revPBE+D3 predicts that CoFe$_2$O$_4$ (#74) (remark: D3 may have made this false) has a Co spin magnetic moment m$_s$ of 2.38 μB and a Fe spin magnetic moment m$_s$ of 3.51 μB.
revPBE predicts that CoGa$_3$ (#136) has a magnetic moment per atom of 0.00 μ_B/atom.
B3LYP gives cubic Cs$_2$SnBr$_6$ a computed bandgap of 2.86 eV.
DD-r2SCANH with spin-orbit coupling predicts that Sn$_2$P$_2$Se$_6$ (#14) (on the r2SCAN+rVV10 structure) has a computed bandgap of 1.79 eV. Measurements on it find a band gap of 1.73 eV (single crystal).